First-principles data

YVS3 (Pnma)
functional: DFT-r2SCAN
principal component of the electric field gradient at the yttrium site: -5.77 ×10²¹ V/m²
EFG asymmetry parameter η at the Y site: 0.37
principal component of the electric field gradient at the vanadium site: 5.57 ×10²¹ V/m²
EFG asymmetry parameter η at the V site: 0.85
absolute value of the nuclear quadrupole coupling constant of vanadium: 7.01 MHz
highest nuclear quadrupole resonance frequency of vanadium: 1.38 MHz

Y₂Rh₂In₃ (C2/m)
functional: DFT-r2SCAN
principal component of the electric field gradient at the yttrium site: -6.09 ×10²¹ V/m²
EFG asymmetry parameter η at the Y site: 0.37
principal component of the electric field gradient at the rhodium site: 6.67 ×10²¹ V/m²
EFG asymmetry parameter η at the Rh site: 0.33

KAgZnBr₄ (P2₁/m)
functional: r2SCAN+rVV10
principal component of the electric field gradient at the zinc site: 1.78 ×10²¹ V/m²
EFG asymmetry parameter η at the Zn site: 0.57
absolute value of the nuclear quadrupole coupling constant of zinc: 5.25 MHz
highest nuclear quadrupole resonance frequency of zinc: 1.49 MHz

SrNiSiN (P4/nmm)
functional: DFT-r2SCAN
principal component of the electric field gradient at the strontium site: 4.74 ×10²¹ V/m²
EFG asymmetry parameter η at the Sr site: 0.00
absolute value of the nuclear quadrupole coupling constant of strontium: 35.0 MHz
highest nuclear quadrupole resonance frequency of strontium: 5.83 MHz
principal component of the electric field gradient at the nickel site: -3.09 ×10²¹ V/m²
EFG asymmetry parameter η at the Ni site: 0.00

YAg₂ScSe₄ (P2/m)
functional: DFT-r2SCAN
principal component of the electric field gradient at the yttrium site: 1.83 ×10²¹ V/m²
EFG asymmetry parameter η at the Y site: 0.30
principal component of the electric field gradient at the scandium site: 0.62 ×10²¹ V/m²
EFG asymmetry parameter η at the Sc site: 0.67
absolute value of the nuclear quadrupole coupling constant of scandium: 3.31 MHz
highest nuclear quadrupole resonance frequency of scandium: 0.676 MHz

Hf3Ni2Cu4 (P-62m)
functional: DFT-r2SCAN
principal component of the electric field gradient at the hafnium site: -8.62 ×10²¹ V/m²
EFG asymmetry parameter η at the Hf site: 0.50
absolute value of the nuclear quadrupole coupling constant of hafnium: 702 MHz
highest nuclear quadrupole resonance frequency of hafnium: 147 MHz
principal component of the electric field gradient at the nickel site: 5.87 ×10²¹ V/m²
EFG asymmetry parameter η at the Ni site: 0.00

LaNiZn2 (R3m)
functional: DFT-r2SCAN
principal component of the electric field gradient at the lanthanum site: -3.60 ×10²¹ V/m²
EFG asymmetry parameter η at the La site: 0.00
absolute value of the nuclear quadrupole coupling constant of lanthanum: 18.0 MHz
highest nuclear quadrupole resonance frequency of lanthanum: 3.85 MHz
principal component of the electric field gradient at the nickel site: 8.75 ×10²¹ V/m²
EFG asymmetry parameter η at the Ni site: 0.00

SrSb3Te6 (P21/m)
functional: r2SCAN+rVV10
principal component of the electric field gradient at the strontium site: -2.31 ×10²¹ V/m²
EFG asymmetry parameter η at the Sr site: 0.25
absolute value of the nuclear quadrupole coupling constant of strontium: 17.0 MHz
highest nuclear quadrupole resonance frequency of strontium: 2.82 MHz

RbCr(SO₄)₂ (P-3)
functional: r2SCAN+U
principal component of the electric field gradient at the rubidium site: 4.16 ×10²¹ V/m²
EFG asymmetry parameter η at the Rb site: 0.00
absolute value of the nuclear quadrupole coupling constant of rubidium: 13.4 MHz
highest nuclear quadrupole resonance frequency of rubidium: 6.71 MHz
principal component of the electric field gradient at the chromium site: -0.81 ×10²¹ V/m²
EFG asymmetry parameter η at the Cr site: 0.00

PuVCl₅ (P2₁/m)
functional: r2SCAN+U+rVV10
principal component of the electric field gradient at the vanadium site: 0.79 ×10²¹ V/m²
EFG asymmetry parameter η at the V site: 0.76
absolute value of the nuclear quadrupole coupling constant of vanadium: 0.993 MHz
highest nuclear quadrupole resonance frequency of vanadium: 0.200 MHz

Hf3Zr3NiBi2 (P-62m)
functional: DFT-r2SCAN
principal component of the electric field gradient at the bismuth site: 0.11 ×10²¹ V/m²
EFG asymmetry parameter η at the Bi site: 0.00
absolute value of the nuclear quadrupole coupling constant of bismuth: 1.08 MHz
highest nuclear quadrupole resonance frequency of bismuth: 0.180 MHz

Tl6TeI2Cl2 (C2/m)
functional: r2SCAN+rVV10
principal component of the electric field gradient at the chlorine site: -2.67 ×10²¹ V/m²
EFG asymmetry parameter η at the Cl site: 0.25
absolute value of the nuclear quadrupole coupling constant of chlorine: 5.28 MHz
highest nuclear quadrupole resonance frequency of chlorine: 2.67 MHz